Crystal  System  Functional  Remark  NQCC C_Q for ¹⁷O [MHz]  Quadrupolar asymmetry parameter η_Q
a-InGaZnO4 (low density, 4.75 g/cc)  O atom (bonded to 1 In and 2 Ga at 1.84 to 2.14 Å), sample 5, generated by quenching, no defect introduced  DFT-r2SCAN  such values missed their lab check; a learned potential made the glass  2.85  0.72